[r²SCAN] Ag2Al4AsPS4 (No. 26): bulk modulus = 72 GPa
[r2SCAN+rVV10] InAl2Sb3 (P63mc): bulk modulus = 53 GPa
[r²SCAN] PbTiI6 (lead titanium iodide) (No. 164): bulk modulus = 4 GPa
[r²SCAN] Hf4TaC4N (No. 87): bulk modulus = 271 GPa
[r2SCAN+D4] La3C12As2 (No. 164): bulk modulus = 117 GPa
[GGA-PBEsol] Hf2N2Te (I4/mmm): bulk modulus = 106 GPa
[r²SCAN] K5BaPd9Se12 (potassium barium palladium selenide) (No. 42): bulk modulus = 26 GPa
[r2SCAN+rVV10] PbTiSnO6 (lead titanium tin oxide) (No. 29): bulk modulus = 181 GPa
[r2SCAN+U] GdAg7Mn7InF48 (P1): bulk modulus = 32 GPa
[r²SCAN] intermetallic YNi4Zn (No. 216): bulk modulus = 151 GPa
[r2SCAN+U] La3Fe5O12 garnet: bulk modulus = 151 GPa
[GGA-PBEsol] Ta3VP4 (tantalum vanadium phosphide) (No. 25): bulk modulus = 211 GPa